Simulation summary

Ta2 V3 W1 (space group R3̄m) by r²SCAN+D3(BJ)-ATM (remark: doubtful: the average over energy may be far from the value at the Fermi level itself, and can even change the other way) => DOS within ~0.4 eV of E_F 0.680 states/eV per atom
Ge3 La1 Os1 (space group I4mm), Sn_Ge defect (6-fold site), 6.67% Sn doping by HISS => DOS within ~0.4 eV of E_F 0.282 states/eV per atom
Ba2IrO4 (space group I4/mmm) by r²SCAN+D3(BJ) => DOS within ~0.4 eV of E_F 0.448 states/eV per atom
Ag12 Au1 Sn3 (space group Amm2), Au_Ag (q = 0) defect (site 1 of 7), 32-atom simulation cell by r²SCAN => DOS within ~0.4 eV of E_F 0.277 states/eV per atom